formula	case	theory	remark	¹¹⁵In quadrupolar coupling constant C_Q [MHz]	electric field gradient asymmetry parameter
amorphous In-Zn mixed oxide with a molar In-to-Zn ratio of 5:1	In atom (neighbours O at 2.10, 2.18, 2.23, 2.27 and 2.37 Å; H at 1.74 Å; nearest metal Zn at 3.14 Å; 1.74 Å from the defect) at interstitial H (charge -1; as H on metal; nearest metals In at 1.7 Å, In at 1.8 Å, In at 2.7 Å, Zn at 3.4 Å and Zn at 3.6 Å)	r²SCAN	such values missed their lab check, which had only other elements; a learned potential made the glass; usually not the lowest form at this charge	-317	0.62
amorphous In-Ga-Zn oxide (In:Ga:Zn = 10:1:1)	In atom (neighbours O at 2.12, 2.17, 2.18, 2.21 and 2.39 Å; H at 1.82 Å; nearest metal Ga at 3.15 Å; 1.82 Å from the defect) at an O vacancy with one H 2.6 Å away (charge -1; as H on metal; the missing O was bonded to 3 In; the metals nearest to the vacant site are In at 1.9 Å, In at 2.2 Å, In at 2.3 Å, In at 2.9 Å and Zn at 3.2 Å)	LAK on r²SCAN geometries	such values missed their lab check, which had only other elements; a learned potential made the glass; it may ionize in a larger cell; metals trap two of the electrons, and in HSE06 such forms are almost never as stable as charge +1	-173	0.86